{"formula": "Ga2AlP3", "sg": "Pm", "case": "neutral Al vacancy (site 2 of 2), 24-atom cell, from the pure elements", "xc": "LDA", "remark": "doubtful: it includes the strain energy of another functional's geometry", "defect formation energy [eV]": 4.80}
{"formula": "Y3Au2Ag", "sg": "P4/mmm", "case": "neutral Ag monovacancy, pure-element reservoirs, 24-atom supercell", "xc": "r²SCAN", "defect formation energy [eV]": 1.35}
{"formula": "CsCu2Cl2I", "sg": "P21/m", "case": "neutral I self-interstitial, pure-element reservoirs, 24-atom supercell", "xc": "r²SCAN", "defect formation energy [eV]": 1.23}
{"formula": "Cs2NaMnH6", "sg": "P-3m1", "case": "neutral Mn monovacancy, pure-element reservoirs, 60-atom supercell", "xc": "r2SCAN+rVV10", "defect formation energy [eV]": 1.92}
{"formula": "Ba2ScPd4Sb3", "sg": "P-4m2", "case": "neutral Ba monovacancy, pure-element reservoirs, 30-atom supercell", "xc": "HSE06", "remark": "doubtful: it includes the strain energy of another functional's geometry", "defect formation energy [eV]": 3.50}
{"formula": "CaSb3", "sg": "C2/m", "case": "neutral Sb self-interstitial, 32-atom supercell, Sb-rich conditions", "xc": "PET-OMAD-S (machine-learned potential)", "defect formation energy [eV]": 1.40}
{"formula": "K2TlSbCl6", "sg": "R3", "case": "neutral Cl interstitial, 30-atom cell, from the pure elements", "xc": "LDA", "remark": "doubtful: it includes the strain energy of another functional's geometry", "defect formation energy [eV]": -0.22}
{"formula": "Sn5Ge7", "sg": "P2", "case": "neutral Sn vacancy (site 4 of 4), 24-atom cell, Sn-rich", "xc": "TPSS", "remark": "doubtful: it includes the strain energy of another functional's geometry", "defect formation energy [eV]": 2.12}
{"formula": "Sr2Au4AgGa3", "sg": "C222", "case": "neutral Ag antisite on the Au site (site 1 of 3), pure-element reservoirs, 30-atom supercell", "xc": "MS-PBEl", "remark": "doubtful: it includes the strain energy of another functional's geometry", "defect formation energy [eV]": 0.58}
{"formula": "alpha-tungsten diphosphide", "case": "neutral P monovacancy (6-fold site), 36-atom supercell, W-rich conditions", "xc": "r²SCAN", "defect formation energy [eV]": 1.71}
{"formula": "Ti2TaAl3", "sg": "Cmmm", "case": "neutral Ti monovacancy, pure-element reservoirs, 36-atom supercell", "xc": "MACE-MPA-0 (machine-learned potential)", "defect formation energy [eV]": 2.01}
{"formula": "CoCl3 (cobaltic chloride)", "case": "neutral Co monovacancy in a sheet, 32-atom supercell, Cl-rich conditions", "xc": "HSE06", "remark": "doubtful: the cell isn't fully relaxed", "defect formation energy [eV]": 4.16}
{"formula": "Ti4C3O", "sg": "R-3m", "case": "neutral Ti monovacancy (next to 6 C), pure-element reservoirs, 32-atom supercell", "xc": "r²SCAN", "defect formation energy [eV]": 6.98}
{"formula": "YZnGa2", "sg": "P4/mmm", "case": "neutral Ga antisite on the Zn site, pure-element reservoirs, 32-atom supercell", "xc": "r²SCAN", "defect formation energy [eV]": -0.32}
{"formula": "Hf2ZrTiO8", "sg": "P-42m", "case": "neutral Hf vacancy, 24-atom cell, from the pure elements", "xc": "r²SCAN", "defect formation energy [eV]": 17.83}
{"formula": "TaWSe2Te2", "sg": "P3m1", "case": "neutral Ta monovacancy (next to 3 Se and 3 Te), pure-element reservoirs, 36-atom supercell", "xc": "SCAN+rVV10", "remark": "doubtful: it includes the strain energy of another functional's geometry", "defect formation energy [eV]": 2.73}